Computed values

amorphous 1:3:6 indium-gallium-zinc oxide, O atom (neighbours Zn at 1.90 Å (which has 4 O), Zn at 1.93 Å (3 O), Zn at 1.98 Å (2 O); 2.61 Å from the defect) at an O vacancy with one H 2.9 Å away (charge -1; as H on metal; the missing O was bonded to 1 Ga and 3 Zn; the metals nearest to the vacant site are Zn at 1.7 Å, Ga at 1.7 Å, Zn at 1.7 Å, Zn at 2.6 Å and Zn at 2.9 Å) | HSE06 ΔSCF on r2SCAN geometries (remark: not checked against measurements; a learned potential made the glass; metals trap two of the electrons, and in HSE06 such forms are almost never as stable as charge +1; without the cell's charged background, about 0.2 eV higher per unit of positive charge) | ΔBE(O 1s) relative to the O mean in the defect-free film: -1.17 eV
HfSiO4 in I41/amd, F on O's site next to a vacancy of O, charge +3, atom: O with 2 Si at 1.70 to 1.72 Å and 2 Hf at 2.35 to 2.52 Å, 1.7 Å from the defect | r2SCAN ΔSCF (remark: such values missed their lab check) | O 1s core-electron binding energy shift (ΔCEBE) relative to the pristine lattice: 2.97 eV | initial-state O 1s binding-energy shift with respect to the pristine crystal: 2.80 eV | final-state contribution to the O 1s core-level shift relative to the perfect crystal: 0.17 eV
a-InGaO (In:Ga = 1:2), O atom (neighbours Ga at 1.86 Å (which has 4 O), Ga at 1.88 Å (4 O), In at 2.10 Å (6 O); 2.23 Å from the defect) at an O vacancy (charge 0; the missing O was bonded to 3 In and 1 Ga; nearest metals In at 1.7 Å, Ga at 2.1 Å, In at 2.3 Å, In at 2.4 Å and Ga at 3.0 Å) | LAK ΔSCF on r2SCAN geometries (remark: not checked against measurements; a learned potential made the glass) | ΔBE(O 1s) relative to the O mean in the defect-free film: 0.62 eV
amorphous Al2O3 between TaN(001) electrodes with 4.8 more O per nm², O atom (bonded to 3 Al at 1.79 to 1.97 Å; 2.6 Å from the defect's centre; 3.8 Å into the amorphous Al2O3 from the electrode's outer plane) at F on O's site (2.1 Å into the amorphous Al2O3 from the electrode's outer plane) in a stack | LAK ΔSCF on r2SCAN geometries (remark: atoms' shifts narrowly missed their lab check; one small model of the interface; the stack has a lower, rebuilt form; the shift's zero is unsure by a few tenths of an eV) | ΔEB(O 1s) relative to the mean EB 3 to 5.5 Å from the metal in amorphous Al₂O₃ without the defect: -0.05 eV